Q: What does rev-vdW-DF2 give for CCHCCHC_ads on ruthenium (10-11)?
A: The d_min(C–Ru), adsorbate C to surface Ru is 2.04 Å, the longest intra-adsorbate C-C bond length is 1.48 Å and the C-H bond length of the adsorbed species is 1.10 Å.